DFT results

crystal  case  method  Al height change z(5.2 fs) − z(0) [Å]  Al height change z(10.76 fs) − z(0) [Å]  Al height change z(15.73 fs) − z(0) [Å]  Al height change z(22.37 fs) − z(0) [Å]  Al height change z(29.88 fs) − z(0) [Å]  Al height change z(36.9 fs) − z(0) [Å]
aluminum (110) (clean starting surface, added oxygen coverage 8.9 nm⁻²)  recoil ejection of Al from the surface, 0 K, 0.90 nm² cell, one trajectory: Al kicked outward along the normal with 15.51 eV, 2 Al-Al and 4 Al-O bonds to the surface, 0.49 Å below the topmost atom  r2SCAN molecular dynamics  0.54  1.07  1.52  2.05  2.59  3.03